Computed values

hybrid DFT (HSE06) run on ordered Hf0.5Zr0.5O2 [#7], pair made of a scandium-on-hafnium substitution and the oxygen vacancy, on the O site with 2 Hf + 1 Zr neighbours at a mean 2.11 Å, net spin 0 μB at charge +1 and 1 μB at charge 0 finished: configuration coordinate displacement ΔQ for the +1/0 transition = 2.83 amu^½ Å, maximum displacement of any atom between the q = +1 and q = 0 geometries = 0.20 Å
HISS run on interstitial H near the interface of SiO2 on 4H-SiC(11-20), 1.8 Å into the amorphous SiO2 from interface 1, bonded to 1 O at charge +1, bonded to 1 O at charge -1, Fermi level at the VBM of 4H-SiC, against H2 molecules (remark: one site in one model; its rebonding leaves an atom further out short of a bond; the defect moves or rebonds away from this site; its depth differs with its charge; not checked against measurements) finished: defect formation energy E_f for q = +1 = -3.12 eV
LAK ΔSCF on r²SCAN geometries run on a-Ga-Zn-O (cation ratio Ga:Zn = 1:5), O atom (neighbours Zn at 1.97 Å (which has 4 O), Zn at 2.00 Å (3 O), Zn at 2.06 Å (4 O), Zn at 2.16 Å (4 O); 1.76 Å from the defect) at an O vacancy holding one H (charge -1; as H on metal; the missing O was bonded to 1 Ga and 3 Zn; nearest metals Ga at 1.7 Å, Zn at 1.8 Å, Zn at 2.3 Å, Zn at 2.6 Å and Zn at 3.1 Å) (remark: not checked against measurements; a learned potential made the glass; it may ionize in a larger cell; metals trap two of the electrons, and in HSE06 such forms are almost never as stable as charge +1; without the cell's charged background, about 0.2 eV higher per unit of positive charge) finished: O 1s core-level shift (CLS) from the mean O binding energy in the pristine film = -0.90 eV
PBEsol ΔSCF on r²SCAN geometries run on amorphous Al2O3 between Mo(110) electrodes with 6.2 more O per nm², O atom (bonded to 2 Al at 1.72 to 1.88 Å and 1 Y at 2.17 Å; bonded to the added Y; 3.4 Å into the amorphous Al2O3 from the electrode's outer plane) at Y on Al's site (2.4 Å into the amorphous Al2O3 from the electrode's outer plane) in a stack (remark: atoms' shifts narrowly missed their lab check; one small model of the interface; the stack has a lower, rebuilt form; the oxide's binding energies are probably too high) finished: O 1s BE (vs. E_F, calibrated to one measured line) = 531.00 eV